formula	symmetry	case	functional	remark	result
beta-Si3N4	-	O_{i}-B_{Si} associate, in its lowest form at each charge	DFT-HSE06	not checked against measurements	P_min (q = -1, E_F at VBM), lowest principal value of the elastic dipole tensor P_ij (P > 0 for expansion) -12.7 eV; middle of the three eigenvalues of the elastic dipole P, charge state q = -1, Fermi level pinned at the VBM, P > 0 for expansion -6.6 eV; maximum eigenvalue of the elastic dipole tensor P_ij for q = -1 and E_F = E_VBM (positive = expansive) -4.2 eV
2H-AlN	-	H_{i}-Zn_{Al} associate, in its lowest form at each charge	HSEsol	not checked against measurements	algebraically smallest eigenvalue of P_ij, the elastic dipole tensor, in the 0 charge state (positive if the crystal expands) 9.3 eV; second-largest principal component of the elastic dipole tensor for charge state 0 (positive if the defect expands the lattice) 9.3 eV; highest principal component of the elastic dipole tensor, P_max (charge state 0, positive for expansion of the host) 13.0 eV
diamond cubic Si	Fd-3m	In on Si's site next to interstitial Na, in its lowest form at each charge	DD-r2SCAN	-	algebraically smallest eigenvalue of P_ij, the elastic dipole tensor, in the 0 charge state (positive if the crystal expands) 14.4 eV; second-largest principal component of the elastic dipole tensor for charge state 0 (positive if the defect expands the lattice) 14.4 eV; highest principal component of the elastic dipole tensor, P_max (charge state 0, positive for expansion of the host) 16.8 eV
Hf1 O2	No. 29	Si_{Hf}-N_{O} associate, in its lowest form at each charge	DD-r2SCAN	not checked against measurements	P_min (q = +3, E_F at VBM), lowest principal value of the elastic dipole tensor P_ij (P > 0 for expansion) -9.6 eV; middle of the three eigenvalues of the elastic dipole P, charge state q = +3, Fermi level pinned at the VBM, P > 0 for expansion -1.3 eV; maximum eigenvalue of the elastic dipole tensor P_ij for q = +3 and E_F = E_VBM (positive = expansive) 1.2 eV
monoclinic ZrO2	No. 14	V_{O}-F_{O} associate, in its lowest form at each charge	DFT-HSE06	not checked against measurements	P_min (q = +1, E_F at VBM), lowest principal value of the elastic dipole tensor P_ij (P > 0 for expansion) -3.8 eV; middle of the three eigenvalues of the elastic dipole P, charge state q = +1, Fermi level pinned at the VBM, P > 0 for expansion 1.5 eV; maximum eigenvalue of the elastic dipole tensor P_ij for q = +1 and E_F = E_VBM (positive = expansive) 2.7 eV
wurtzite GaN	-	V_{Ga}-Ge_{Ga} associate, in its lowest form at each charge	DFT-HSE06	not checked against measurements	P_min (q = -1, E_F at VBM), lowest principal value of the elastic dipole tensor P_ij (P > 0 for expansion) 0.1 eV; middle of the three eigenvalues of the elastic dipole P, charge state q = -1, Fermi level pinned at the VBM, P > 0 for expansion 2.5 eV; maximum eigenvalue of the elastic dipole tensor P_ij for q = -1 and E_F = E_VBM (positive = expansive) 2.6 eV
4H-SiC	P63mc	Cr on Si's site, in its lowest form at each charge	DD-r2SCAN	not checked against measurements	P_min (q = -1, E_F at VBM), lowest principal value of the elastic dipole tensor P_ij (P > 0 for expansion) 5.1 eV; middle of the three eigenvalues of the elastic dipole P, charge state q = -1, Fermi level pinned at the VBM, P > 0 for expansion 7.0 eV; maximum eigenvalue of the elastic dipole tensor P_ij for q = -1 and E_F = E_VBM (positive = expansive) 10.9 eV
C	Fd-3m	As on C's site next to B on C's site, in its lowest form at each charge	DD-r2SCAN	-	algebraically smallest eigenvalue of P_ij, the elastic dipole tensor, in the 0 charge state (positive if the crystal expands) 36.0 eV; second-largest principal component of the elastic dipole tensor for charge state 0 (positive if the defect expands the lattice) 36.3 eV; highest principal component of the elastic dipole tensor, P_max (charge state 0, positive for expansion of the host) 36.3 eV